Computed values

r2SCAN meta-GGA gives monoclinic CoLa6Pd2 (space group P2_1/c) a site moments (Co) of 0.13 μB. r2SCAN+rVV10 predicts that rhombohedral Ba2GaPd2 (space group R-3m) has a site moments (Ba) of 0.05 μB. r2SCAN meta-GGA predicts that rhombohedral Li7O6Pt (space group R3) has a site moments (Pt) of 0.31 μB. r2SCAN+U+rVV10 predicts that monoclinic Cl6CoCsRh (space group C2) has a site moments (Co) of 2.67 μB. r2SCAN meta-GGA gives monoclinic Ba2NpO6Rb3 (space group C2/m) a site moments (Np) of 1.85 μB. r2SCAN+U+rVV10 predicts that orthorhombic Ag2Br6Mn (space group Pnnm) has a site moments (Ag) of -0.27 μB and a site moments (Mn) of 4.41 μB. r2SCAN meta-GGA gives LaCo5P2 (space group Immm) a site moments (La) of -0.09 μB. r2SCAN meta-GGA gives CrNi6Rh2 (space group C2/m) a site moments (Cr) of -2.55 μB and a site moments (Rh) of 0.57 μB. r2SCAN meta-GGA predicts that rhombohedral Ga2Ni15Y2 (space group R-3m) has a site moments (Y) of -0.06 μB. r2SCAN+U gives orthorhombic FeMgO3 (space group Pnma) a site moments (Fe) of 3.48 μB. r2SCAN meta-GGA gives tetragonal CoGaIr2 (space group P4/mmm) a site moments (Ir) of 0.41 μB and a site moments (Co) of 2.25 μB. r2SCAN+U gives cubic FeO6Ra2Th (space group Fm-3m) a site moments (Fe) of 3.71 μB. r2SCAN+rVV10 predicts that rhombohedral H2I2Pa (space group R-3m) has a site moments (Pa) of 0.73 μB. r2SCAN meta-GGA gives AgPdNpO6 (space group C2/c) a site moments (Ag) of 0.33 μB, a site moments (Pd) of 0.05 μB and a site moments (Np) of 1.03 μB. r2SCAN+rVV10 predicts that triclinic C32H28Cl2CuN4O2 (space group P-1) has a site moments (Cu) of 0.59 μB and a site moments (Cl) of 0.09 μB. r2SCAN+U gives monoclinic Ag3Cl6I2Pu (space group C2/m) a site moments (Pu) of 3.95 μB and a site moments (I) of -0.13 μB. r2SCAN+U predicts that trigonal Cl6CsLiU (space group P312) has a site moments (U) of 1.89 μB. r2SCAN+rVV10 gives triclinic Na3Pa2Te6Th (space group P-1) a site moments (Th) of 0.36 μB. r2SCAN+rVV10 predicts that rhombohedral CeNa4Np3Te8 (space group R-3m) has a site moments (Ce) of 1.04 μB and a site moments (Np) of 3.85 μB. r2SCAN meta-GGA gives tetragonal Co14IrNi (space group P4/mmm) a site moments (Ni) of 0.76 μB and a site moments (Ir) of 0.72 μB. r2SCAN+rVV10 predicts that C24H12Cl4FeO10S8 (space group C2/m) has a site moments (Fe) of 3.81 μB. r2SCAN+rVV10 predicts that monoclinic Br6CdCsPd (space group C2) has a site moments (Pd) of 0.51 μB. r2SCAN meta-GGA gives cubic EuH3Ni (space group Pm-3m) a site moments (Eu) of 6.65 μB. r2SCAN meta-GGA gives orthorhombic Fe2Ni (space group Immm) a site moments (Fe) of 2.97 μB and a site moments (Ni) of 0.88 μB. r2SCAN+U predicts that monoclinic Cl6PuRbTl2 (space group P2_1/c) has a site moments (Pu) of 4.72 μB. r2SCAN+rVV10 gives monoclinic MnNiTe3Zn (space group P2_1/m) a site moments (Ni) of -0.49 μB and a site moments (Mn) of 4.05 μB. r2SCAN meta-GGA gives tetragonal Ni4PtRh (space group P4/mmm) a site moments (Rh) of 0.86 μB and a site moments (Pt) of 0.29 μB. r2SCAN meta-GGA gives monoclinic La3NiSn3 (space group C2/m) a site moments (Ni) of 0.03 μB. r2SCAN meta-GGA gives orthorhombic FeGaNb (space group Imma) a site moments (Fe) of 2.45 μB and a site moments (Ga) of -0.04 μB. r2SCAN meta-GGA gives tetragonal ClEu2F3 (space group P-4m2) a site moments (Eu) of 6.79 μB. r2SCAN meta-GGA gives hexagonal CoPd3 (space group P6_3/mmc) a site moments (Co) of 2.35 μB and a site moments (Pd) of 0.32 μB. As measured, CoPd3 (phase not stated) has an ordered moment of 0.48 μB (for Pd, neutron diffraction). As measured, CoPd3 (phase not stated) has an ordered moment of 2 μB (for Co, neutron diffraction). r2SCAN meta-GGA predicts that CrIr8 (space group I4/mmm) has a site moments (Cr) of 2.04 μB.